DFT results

According to hybrid DFT (HSE06), Zn3Mg3S2Se2Te2 (C2) has an average distance from Mg to its 4 nearest neighbors of 2.553 Å and an average distance from Zn to its 4 nearest neighbors of 2.550 Å.